DFT results

| formula | system | functional | remark | result |
|---|---|---|---|---|
| a-SiO2 with a surface OH coverage of 4.1 per nm² | reaction O-[C4H12NSi]* + WF6 → O-WF5* + [C4H12NSi]F at a full inhibitor layer of bis(dimethylamino)dimethylsilane (bound by SiMe2(NMe2)2 + H* → SiC4H12N* + C2H7N; 2.1 per nm²), less one molecule per cell,, 1.45 nm² cell | r2SCAN+rVV10 | one patch of a glass that a learned potential made; the reference layer relaxed to a lower form; the slab has a lower form | Bader charge of the reacting O atom at the transition state -1.49 e; Bader charge of the reacting Si atom at the transition state 3.06 e; Bader charge of the reacting W atom at the transition state 3.44 e; Bader charge of the reacting F atom at the transition state -0.77 e |
| a-Al2O3 with a surface OH coverage of 7.2 per nm² | reaction Ru(tmm)(CO)3 → Ru(tmm)(CO)2* + CO (Ru(tmm)(CO)3 = tricarbonyl(trimethylenemethane)ruthenium) at a full inhibitor layer of acetic acid (bound by AcOH + OH* → C2H3O2* + H2O; 5.4 per nm²), 1.11 nm² cell | r2SCAN+rVV10 | a surface atom is drawn up, over an unknown barrier; an unconfirmed saddle; one patch of a glass that a learned potential made; the reference layer relaxed to a lower form; the slab has a lower form | Bader charge of the reacting O atom at the transition state -1.41 e; Bader charge of the reacting Ru atom at the transition state 0.89 e; Bader charge of the reacting C atom at the transition state 1.16 e |
| amorphous HfO2 with 6.7 OH per nm² | reaction O-H* + MoO2Br2 → O-MoO2Br* + HBr, 1.19 nm² cell | r2SCAN+rVV10 | one patch of a glass that a learned potential made | Bader charge of the reacting O atom at the transition state -1.21 e; Bader charge of the reacting H atom at the transition state 0.57 e; Bader charge of the reacting Mo atom at the transition state 2.61 e; Bader charge of the reacting Br atom at the transition state -0.64 e |
| native copper oxide modeled as Cu2O(100) with 5.6 bridging OH nm⁻² | reaction OH* + aniline → NHPh* + H2O, 1.43 nm² cell | r2SCAN+rVV10 | - | Bader charge of the reacting O atom at the transition state -1.24 e; Bader charge of the reacting N atom at the transition state -1.19 e; Bader charge of the reacting H atom at the transition state 0.59 e |
| bare Mo(110) | reaction [CH3O3S]* + Mo(CO)6 → [CH3O3S]Mo(CO)5* + CO at a full inhibitor layer of methanesulfonic acid (bound by MeSO3H → CH3SO3* + ½ H2; 5.9 per nm²), less one molecule per cell,, 1.54 nm² cell | r2SCAN+rVV10 | the reference layer relaxed to a lower form | Bader charge of the reacting O atom at the transition state -1.39 e; Bader charge of the reacting Mo atom at the transition state 1.41 e; Bader charge of the reacting C atom at the transition state 1.15 e |